Computed values

Q: What does HSE06 on r²SCAN+rVV10 geometries give for a 4-layer GaS slab in the AbbA/BccB/CbbC/BaaB stacking order (site letters run upward through the stack, cations lowercase and anions uppercase) (remark: not checked against measurements)?
A: The wavefunction weight on layer 1 from the bottom at the conduction band edge Ec is 10 %, the wavefunction weight on layer 2 from the bottom at the conduction band edge Ec is 42 %, the wavefunction weight on layer 3 from the bottom at the conduction band edge Ec is 40 % and the wavefunction weight on layer 4 from the bottom at the conduction band edge Ec is 8 %.